Crystal, Case, Functional, Remark, Relative energy of the initial state (zero: separated neutral site and NH3 gas molecule) [eV]
V_O near the nitrided SiO2/polar-face 4H-SiC interface, "0.4 Å into the amorphous SiO2 from interface 1, the Si face, (0001), of 4H-SiC against nitrided SiO2, total charge 0, reaction: Si-Si + NH3 → Si-NH2 + H-Si", r2SCAN+rVV10, one path at one site in one model; an end point may not be fully relaxed; may include a change elsewhere in the stack; the path dips below its start; not checked against measurements, -0.21